DFT results

At the DFT-HSE06 level, Ba4Bi3SbO10 [No. 1] shows a hole mass (harmonic mean over directions) of 1.588 m_e, a shear modulus (Hill average) of 22.97 GPa, a Young's modulus (Hill average) of 58.20 GPa, a highest zone-centre vibration of the computed cell of 659.1 cm⁻¹, an energy of mixing from Ba2Bi2O5 and Ba2Sb2O5 in the P21/c structure of -6.577 meV/atom and a Poisson's ratio (Hill average) of 0.267. According to DFT-HSE06, MgV2S6 [C2/m] (+3% biaxial strain in the (001) plane) has a calculated smallest direct gap of 1.505 eV. According to DFT (LDA), CsY2TlTe4 [No. 187] has a volume of 34.3 Å³ per atom. At the SevenNet-l3i5 (machine-learned potential) level, FeRh2In [No. 123] (remark: doubtful: it relaxed to a cell whose proportions differ from the given one's by over 8%) shows a lowest optical phonon at the zone centre (negative if imaginary) of -37.96 cm⁻¹.